Compound, Space group, Case, Method, Remark, Result
bare (0001) face of ruthenium, -, "reaction C4H10O3P* + H2 → BuPO3H2 + H* at a full inhibitor layer of butylphosphonic acid (bound by BuPO3H2 → PC4H10O3* + ½ H2; 5.7 per nm²), surface cell area 1.57 nm²", rev-vdW-DF2//r²SCAN+rVV10, r2SCAN+rVV10 missed its lab check on layers' densities and losses; other bonds change too, ΔE_r for non-interacting reactants going to non-interacting products 1.03 eV; energy cost of desorbing the volatile by-product 0.49 eV
"hydroxylated (101) surface of α-cristobalite SiO₂, 4.9 OH nm⁻², all single silanols", -, "reaction O-WF5* + NH3 → O-WF4(NH2)* + HF (co-reactant's ligand exchange; following O-H* + WF6 → O-WF5* + HF; the grafted W is bonded to one O of the surface), 1.63 nm² supercell", r²SCAN+rVV10, -, "zero-point energy correction to the activation energy from the adsorbed state -0.06 eV; zero-point correction to E_TS, with the separated reactants as the zero of energy 0.11 eV; ΔE_ZPE of adsorption, prior to reaction 0.17 eV"
electron-attachment-induced cleavage of vapor-phase RuOBr₄ into neutral RuOBr₃ and the atomic bromine anion, -, -, B2GP-PLYP-D3(BJ)//ωB97X-D3(BJ), not checked against measurements, thermochemical threshold E_th(0 K) -1.68 eV
"indium gallium oxide (amorphous, 2 In per 1 Ga)", -, "Ga atom (bonded to 5 O at 1.84 to 2.00 Å), pristine structure from quench run 2", r²SCAN with semicore states, such values missed their lab check; a learned potential made the glass, ⁷¹Ga quadrupole coupling C_Q (eQV_zz/h) 10.2 MHz
amorphous HfOF₂, -, "reaction HfBr2* + F* + HBr(g) → HfBr3* + HF(g) at a top Hf atom (originally bonded to 6 F), 1.39 nm² supercell", r²SCAN+rVV10, not checked against measurements; a state may be metastable; one site of one small amorphous model, reaction energy of the ligand's uptake 0.39 eV
H_O in a-InGaZnO₄ (cooling rate 270 K/ps), -, average over sites, r2SCAN, "a learned potential made the glass; not checked against measurements; leaves out levels buried in the valence band, so may be too shallow; some of its traps are shallow in r2SCAN, and may ionise in a larger cell", "occupied Kohn–Sham defect level relative to the CBM, q = -1 -0.29 eV"
hydroxylated monoclinic ZrO₂ (-111) surface with a bridging OH density of 4.5 nm⁻², -, "reaction [C6H5N]H* + HfCl4 → [C6H5N]HfCl3* + HCl at a full inhibitor layer of aniline (bound by aniline + OH* → C6H6N* + H2O; 2.3 per nm²), less one molecule per cell,, surface cell area 1.33 nm²", HSE06-D3(BJ)//r²SCAN+rVV10, not checked against measurements, ΔE_r for non-interacting reactants going to non-interacting products -1.73 eV
"Si(110), with one H on each top Si atom", -, "etch step (*Si)(*SiH)2SiF + F2(g) → (*Si)(*SiH)SiF2 + *SiHF (F2 breaking the Si-Si chain bond), 1.25 nm² cell", HSE06-D3(BJ)//r²SCAN+rVV10, "its k-points omit Γ, so the gap may be too wide", "computed E_g of the thin slab before reaction, surface states included 2.51 eV; E_HOMO − E_vac of the slab before reaction -5.69 eV; energy of the lowest unoccupied state of the initial slab, referenced to vacuum -3.18 eV"
monoclinic ordered Hf₀.₅Zr₀.₅O₂, Pc, "Mn atom occupying a Hf lattice site, μ_tot(q = -1) = 4 μB, μ_tot(q = -2) = 5 μB", HSE06, such energies were too low in their lab check, "vertical optical emission energy, conduction band to defect, charge -1 before capture 1.37 eV; vertical optical ionization energy, electron to the conduction band, initial charge state -2 4.30 eV"
bcc Mo(110)/H (3.6 atoms/nm²)/bcc Mo(110) interface, -, "layers listed bottom to top, close-packed directions aligned", r2SCAN, an idealized interface, net charge per unit area of the H from Bader analysis -2.0 e/nm²
a-Al₂O₃ (7.2 OH/nm²), -, "dicarbonyl(methylcyclopentadienyl)(nitrosyl)molybdenum adsorbed, surface cell area 1.11 nm²", optB88-vdW//r²SCAN+rVV10, not checked against measurements; one patch of a glass that a learned potential made; the slab has a lower form, "energy of molecular adsorption, with negative values meaning bound -1.22 eV"
"EtNH2 adsorbed on Ir(111), with a quarter layer of O in fcc hollows (2×2)", -, "not dissociated, surface concentration 0.98E14 cm-2", vdW-DF2, not checked against measurements, binding energy to the surface (negative if bound) -1.35 eV
In-doped rocksalt Al₀.₆₇Sc₀.₃₃N with 8.33% of the cation sites substituted, -, "zero external stress, random alloy modelled by one Al₂₈Sc₁₆In₄N₄₈ SQS", r2SCAN, the same calculation in r2SCAN+rVV10 missed its lab check, total energy relative to the wurtzite structure 194.9 meV per formula unit
the gas-phase dissociative ionization e⁻ + Si(iBu)F2 → Si(iBu)F⁺ + F + 2 e⁻, -, -, ωB97M-V//ωB97X-D3(BJ), not checked against measurements, thermochemical threshold E_th(0 K) 13.23 eV
cluster of 5 Ta atoms on freestanding single-layer MoS₂ with one S vacancy per 16 top-layer S sites, -, "putative global minimum, unreacted with the surface", PBEsol, the same calculation in r2SCAN+rVV10 missed its lab check; rests on an intact structure that is metastable against reacting with the surface, E/atom above the bulk metal 2.28 eV; energy released per atom on forming the adsorbed cluster from free gas-phase atoms (positive if exothermic) 6.65 eV
the gas-phase dissociative ionization e⁻ + Al(OH)2 → Al(OH)⁺ + OH + 2 e⁻, -, -, ωB97M-V//ωB97X-D3(BJ), not checked against measurements, thermochemical threshold E_th(0 K) 12.23 eV
a-HfO₂ (6.7 OH/nm²), -, "reaction O-H* + HfCp2Cl2 → O-Hf(C5H5)Cl2* + CpH (HfCp2Cl2 = dichlorobis(cyclopentadienyl)hafnium), 10 Pa gas pressure, 1.19 nm² cell", transition-state theory on ωB97M-V//r²SCAN+rVV10, r2SCAN+rVV10 missed its lab check on sticking probabilities; one patch of a glass that a learned potential made; with estimated vibrations, "lg(r_net / s⁻¹) per site, competing pathways excluded, T = 150 °C 1.4; lg(r_net / s⁻¹) per site, competing pathways excluded, T = 250 °C 3.0; lg(r_net / s⁻¹) per site, competing pathways excluded, T = 350 °C 2.4; lg(r_net / s⁻¹) per site, competing pathways excluded, T = 450 °C 1.8"
a-In–Ga–Zn–O with cation ratio In:Ga:Zn = 2:1:1, -, "O atom (bonded to 1 In and 2 Zn at 1.89 to 2.07 Å), pristine structure from quench run 7", HSE06 on r²SCAN geometries, such values missed their lab check; a learned potential made the glass, ¹⁷O quadrupolar coupling constant C_Q 2.88 MHz
heterobilayer with SnS₂ on top of polar CuInP₂Se₆, -, "commensurate √3×√3/1×1 stack, 30° relative rotation, matching strain applied to the polar layer, its dipole moment directed away from SnS₂, which faces its copper-free side", HSE06 on r²SCAN+rVV10 geometries, not checked against measurements, valence band maximum relative to the vacuum above (at Γ in the supercell's folded zone) -6.358 eV; proportion of the valence-band-edge state localised in layer 1 from the bottom 100 %; proportion of the valence-band-edge state localised in layer 2 from the bottom 0.00 %; conduction band minimum relative to the vacuum above (at M in the supercell's folded zone) -4.925 eV; layer-projected weight of the conduction band minimum (CBM) on layer 1 from the bottom 3 %; layer-projected weight of the conduction band minimum (CBM) on layer 2 from the bottom 97 %
"gallium zinc oxide (amorphous, 2 Ga per 1 Zn)", -, "Zn atom (bonded to 4 O; 2.79 Å from the defect) at an O vacancy holding two H (charge 0; as two H on metals; the missing O was bonded to 3 Ga; nearest metals Ga at 1.9 Å, Ga at 2.0 Å, Ga at 2.4 Å, Ga at 3.3 Å and Ga at 3.4 Å)", r2SCAN, such values missed their lab check; a learned potential made the glass, electric quadrupole interaction constant C_Q(⁶⁷Zn) -13.8 MHz; EFG asymmetry parameter η 0.62
oxidation by aqueous H₂SO₅ of the Si–Si bond in silicon modeled as a Si(SiH₃)(OH)₂–SiH₃ cluster, -, "3 more explicit waters, c(etchant) = 1 mol/L, etchant preassembled, oxidation in one step", r²SCAN-D4/SMD//B3LYP-D4, "this method missed its lab check; the change with temperature is unreliable; B3LYP-D4 and ωB97M-V disagree, so the saddle may be misplaced", log10 of the reaction rate per bond in 1/s from the Eyring equation at 80 °C with the preassociated etchant complex at 1 M 2.1; log10 of the reaction rate per bond in 1/s from the Eyring equation at 130 °C with the preassociated etchant complex at 1 M 2.3
gaseous AsMePh, -, name: methyl(phenyl)arsenic, ωB97M-V//ωB97X-D3(BJ), not checked against measurements, adiabatic electron affinity (EA_a) 1.15 eV
h-boron nitride, -, W atom occupying a B lattice site, HSE06, -, "nearest-neighbour W–N distance, charge state +2 1.84 Å; displacement of W from the lattice site in charge state +2 1.09 Å; nearest-neighbour W–N distance, charge state +1 1.89 Å; displacement of W from the lattice site in charge state +1 1.20 Å; nearest-neighbour W–N distance, charge state 0 1.91 Å; displacement of W from the lattice site in charge state 0 1.33 Å"
gaseous Al(Me-amd), -, "name: (N,N'-dimethylacetamidinato)aluminium", PBE0-D3(BJ)//ωB97X-D3(BJ), not checked against measurements, vertical IE 6.76 eV; IE_ad 6.44 eV